Calculated properties

When a Zn atom (bonded to 4 O and 1 H; to 4 O without the defect; 1.70 Å from the defect) at an O vacancy holding two H (charge 0; as two H on metals; the missing O was bonded to 2 In, 1 Ga and 1 Zn; nearest metals In at 2.0 Å, In at 2.2 Å, Ga at 2.3 Å, Zn at 2.8 Å and Ga at 3.3 Å) in amorphous In-Ga-Zn-O (In:Ga:Zn = 3:1:2) is calculated with r²SCAN (remark: not checked against measurements; a learned potential made the glass; includes a lasting rearrangement of the glass; with the core hole its sign may differ), the ΔE_B(Zn 1s, initial state) with respect to the pristine-film Zn average is 0.28 eV and the Zn 1s binding energy shift in the initial-state approximation, relative to the same atom without the defect is 0.77 eV. We ran RPBE on rescaled r²SCAN geometries on a suspended (100)-oriented film, 0.89 nm in thickness, of TaC (tantalum(IV) carbide) (Fm-3m) (4 atomic layers, 300 K, current along [011]) (remark: not checked against measurements) and found that its Sharvin conductance per width G_Sh/W at a Fermi-level offset of -0.2 eV is 11.0 G₀/nm, its Sharvin conductance per width G_Sh/W at a Fermi-level offset of -0.1 eV is 11.3 G₀/nm, its Sharvin conductance per width G_Sh/W at a Fermi-level offset of +0.1 eV is 11.8 G₀/nm and its Sharvin conductance per width G_Sh/W at a Fermi-level offset of +0.2 eV is 12.0 G₀/nm. When a suspended (101)-oriented film, 0.66 nm in thickness, of Pt2Si (diplatinum silicide) (I4/mmm) (6 atomic layers, both faces Pt-terminated and cut 0.82 Å above the next Si layer, 300 K, current along [010]) is calculated with r²SCAN (remark: not checked against measurements), the conductance per unit width in the ballistic limit is 4.17 G₀/nm, the Sharvin conductance per unit cross section G_Sh/A is 0.491 ×10¹⁵ S/m², the Sharvin conductance per unit area relative to the bulk value is 0.989 and the conductivity normalised by its bulk value at the same constant τ is 0.931. We ran GGA-PBEsol on the band of the antisymmetric deformation of CH3 bonded to C (mixed with the scissor of CH2 bonded to two C; 3 modes per cell) at the reacting site after the step N-H* + Si(nPr)(OMe)3 → N-Si(nPr)(OMe)2* + MeOH on β-Si3N4(0001) with 6.0 NH2 and 6.0 NH per nm² (1.5 nm² cell) (remark: such values missed their lab check in r2SCAN+rVV10; the product may have lower forms) and found that its intensity-weighted average harmonic wavenumber is 1418 cm^-1. When magnesium interstitial migration in NbC (columbium carbide) (Fm-3m) is calculated with r²SCAN (remark: not checked against measurements), the migration barrier in all three dimensions is 1.60 eV and the solution energy at the highest saddle point, relative to bulk Mg is 9.99 eV. When an O atom (of a hydroxyl; neighbours In at 2.18 Å (which has 5 O), In at 2.30 Å (5 O), In at 2.35 Å (6 O); H at 0.977 Å; 0.98 Å from the defect) at interstitial H (charge +1; as a hydroxyl; nearest metals In at 2.6 Å, In at 2.6 Å, In at 2.7 Å, Ga at 2.8 Å and Ga at 2.8 Å) in amorphous InGaZnO4 of low density (5.53 g/cm³) (1 eV broadening, energy scale calibrated to ZnO's measured peak) is calculated with r²SCAN with half a core hole (remark: not checked against measurements; a learned potential made the glass; includes a lasting rearrangement of the glass), the O K-edge σ_abs at peak 1 of 3 is 0.92 Mb, the O K-edge absorption cross section at the 2nd of 3 peaks is 1.59 Mb and the peak absorption cross section σ_peak at the oxygen K edge (3rd peak out of 3) is 0.46 Mb. When a short-circuited Pt(111)/Hf0.5Zr0.5O2(111)/Pt(111) capacitor with the film in the ferroelectric Pca2_1 phase (6 cation planes thick, ordered alloy, fcc Pt strained to fit the film, abrupt single-domain model, polarization counted from cubic fluorite, with Ta in place of all the outermost cations and 1/2 O added for each outermost cation at its top interface, polarized toward the top interface) is calculated with TASK on r²SCAN+rVV10 geometries (remark: the same calculation in HSE06 missed its lab check; an electrode reconstructed), the electron barrier Φ_e at the interface with negative bound polarization charge is 2.72 eV, the φ_Bn at the interface where P points from the film into the electrode is 2.39 eV, the Schottky barrier for holes Φ_Bp (P away from the contact) is 2.60 eV and the hole SBH at the interface on the head side of the polarization vector is 2.92 eV. We ran PBEsol at r²SCAN's lattice on the Va(Cd)–F(Te) center in zinc-blende cadmium(II) telluride (charge +1, Cs symmetry, local vibrational mode: the highest of 2 found about its light atoms, an asymmetric Cd-F-Cd stretch) (remark: the structure may be metastable in r2SCAN) and found that its harmonic vibrational frequency (64-site supercell, single k-point) is 343 cm^-1. When the reaction Si-O + HCl → Si-Cl + H-O of one molecule with one Si-O bond in amorphous SiO_x (x = 1.5) in a supercell of composition Si44O66 (at one 1.63 Å bond picked as typical, with the attacked Si bonded to 3 O and 1 Si, and the leaving O to 2 Si at an angle of 146° to the bond, in the product) is calculated with r²SCAN+rVV10 (remark: the glass is a bond-switching model; the attacked bond doesn't fully break), the net atomic charge on the attacked Si (Bader) is 2.66 e, the atoms-in-molecules (AIM) net charge of the leaving oxygen is -1.53 e, the Bader effective charge of the Cl atom originating from the molecule is -0.76 e and the Bader charge of the transferred hydrogen is 0.68 e. We ran HSE on the Li(i)–Ca(Ga) center in wurtzite gallium mononitride (charge +1, spin 1/2, about Cs symmetry) and found that its total calcium spin population is 0.05 electrons, its total gallium spin population is -0.02 electrons, its total lithium spin population is 0.00 electrons and its total nitrogen spin population is 0.98 electrons. We ran GGA-PBEsol on the band of the O-H stretch of hydrogen-bonded OH bonded to three Al (one mode per cell) at the reacting site after the step O-SiMe3* + Al2Me6 → O-Al2Me5* + SiMe4 (earlier: SiMe3(NMe2) binds at O-H and loses NMe2 as HNMe2) on hydroxylated α-Al2O3(0001) surface with 15.3 bridging OH groups per nm² (1.4 nm² cell) (remark: the product may have lower forms) and found that its mean bond length ⟨r⟩ of the stretching bonds is 1.017 Å. We ran CCSD(T) with measured sublimation enthalpies on the reaction NiCp(NO)(g) + 5 NH3(g) → Ni(s) + 5 HCN(g) + 15/2 H2(g) + NO(g) and found that its enthalpy change of the reaction at 298 K is 8.62 eV.